CaNiGa2 (space group Cmcm), (001) surface, 17.2 Å film by optPBE-vdW (remark: doubtful: it includes the strain energy of another functional's geometry) => surface energy per unit area 1.2 J/m²
In8N3P2As3 (space group Pm), point defect S(P) (site 2 of 2), on 1 of 4 sublattice sites by HSE06 (remark: doubtful: it includes the strain energy of another functional's geometry) => energy of substitution -1.1 eV
AlGaIn2O6 (space group P1) by PBEsol (remark: doubtful: it relaxed to a cell whose proportions differ from the given one's by over 8%) => mean atomic volume 12 Å³ per atom
MnTi4Se8 (space group I-4m2), point defect Ti(i)⁰, 26 atoms/cell by PBEsol => maximum host-atom displacement 2.136 Å
ThLi2K2S4 (space group C2/m), point defect P(S) (next to 1 Li), on 1 of 16 sublattice sites by HSE06 => calculated largest energy gap near the Fermi level 1.624 eV, calculated ε(lowest unoccupied) − ε(highest occupied) 1.146 eV, total magnetic moment per cell 1 Bohr magnetons, highest spin moment of any atom 0.516 Bohr magnetons
PtCo2Si2 (space group P4/mbm), (100) face, 9.9 Å slab by r2SCAN => average nearest-neighbor distance ⟨d_NN⟩ 2.371 Å, film thickness measured between the outermost atomic centers 8.533 Å, shortest interatomic distance d_min 2.340 Å
MgHg6Te7 (space group Cm), neutral Te interstitial, 42-atom cell by HSE06 => calculated largest energy gap near the Fermi level 0.291 eV, calculated ε(lowest unoccupied) − ε(highest occupied) 0.291 eV
AlTi2 (space group P63/mmc), (10-10) face, 11.7 Å slab by r2SCAN+rVV10 => DOS near E_F (about ±0.2 eV) 1.312 states/eV per atom
FeWBaP2 (space group I-4m2), (100) face, 3.8 Å slab by r2SCAN => surface energy per unit area 1.3 J/m²
Ta2Nb4C3 (space group Cm), W substituting for Nb (site 4 of 4), 1 in 12 by r2SCAN => lattice parameter a 11.28 Å, b-axis length 3.118 Å, c 7.326 Å, average bond length at the dopant site (3 nearest neighbors) 2.154 Å, relative change in volume per atom -0.785 %
In5Hf2Lu (space group Cmmm) by PBEsol => mean atomic volume 22 Å³ per atom
Sr3TaNbO8 (space group R3m) by HSE06 => median energy of optical transitions 10.64 eV